Computed values

Task: estimate the LAK on r2SCAN geometries result for an O atom (neighbours Ga at 2.03 Å (which has 4 O), Zn at 2.03 Å (4 O), In at 2.13 Å (4 O), In at 2.20 Å (6 O); 2.61 Å from the defect) at an O vacancy with one H 3.1 Å away (charge 0; as H on metal; the missing O was bonded to 2 In and 2 Ga; the metals nearest to the vacant site are Zn at 2.2 Å, In at 2.2 Å, In at 2.3 Å, In at 2.5 Å and Ga at 3.6 Å) in amorphous In-Ga-Zn oxide (In:Ga:Zn = 3:2:1) (remark: a learned potential made the glass; it may ionize in a larger cell; this form is never the stable one in HSE06).
Answer: net s spin on the atom (in its PAW sphere) 0.006 electrons and net p spin on the atom (in its PAW sphere) 0.047 electrons

Q: What does HSE06 on r2SCAN geometries give for a Zn atom (neighbours O at 1.93 and 1.93 Å; H at 1.66 Å; nearest metal Zn at 2.58 Å; 1.64 Å from the defect) at an O vacancy holding one H (charge 0; as H on metal; the missing O was bonded to 1 In and 3 Zn; nearest metals Zn at 1.6 Å, In at 2.1 Å, Zn at 2.1 Å, Zn at 2.1 Å and Zn at 3.1 Å) in a-InZnO (In:Zn = 1:3) (remark: a learned potential made the glass; it may ionize in a larger cell; this form is never the stable one in HSE06)?
A: The net s spin on the atom (in its PAW sphere) is 0.026 electrons, the net p spin on the atom (in its PAW sphere) is 0.045 electrons and the net d spin on the atom (in its PAW sphere) is 0.010 electrons.